DFT results

We ran r2SCAN+rVV10 on K<sub>3</sub>TaPo<sub>3</sub>Se (#160) and found that its computed bandgap is 1.2 eV. We ran HSE06 hybrid DFT on K<sub>2</sub>Sm<sub>2</sub>NpSe<sub>6</sub> (#12) (remark: 4f levels left out) and found that its computed bandgap is 2.5 eV. We ran HSE06 hybrid DFT on Y<sub>6</sub>NiSi<sub>2</sub>S<sub>14</sub> (#143) and found that its computed bandgap is 2.9 eV. We ran r2SCAN meta-GGA on RaPdO<sub>3</sub> (#194) and found that its computed bandgap is 1.7 eV. When PuAgAsO (#129) is calculated with r2SCAN meta-GGA, the computed bandgap is 0.0 eV. We ran HSE06 hybrid DFT on MnSnO<sub>4</sub> (#65) and found that its computed bandgap is 2.4 eV. When FeGe<sub>2</sub>O<sub>4</sub> (#91) is calculated with HSE06 hybrid DFT, the computed bandgap is 2.5 eV. We ran HSE06 hybrid DFT on NaBa3Ir2O9 (P63/mmc) and found that its computed bandgap is 1.1 eV. When La<sub>2</sub>FePdSi<sub>4</sub> (#38) is calculated with r2SCAN meta-GGA, the computed bandgap is 0.0 eV. We ran HSE06 hybrid DFT on C<sub>9</sub>H<sub>13</sub>N<sub>5</sub>O<sub>5</sub> (#4) and found that its computed bandgap is 3.6 eV. We ran r2SCAN meta-GGA on Ba<sub>8</sub>In<sub>2</sub>Si (#12) and found that its computed bandgap is 0.0 eV. We ran HSE06 hybrid DFT on FrGdHgS3 (Cmcm, #63) and found that its computed bandgap is 2.9 eV.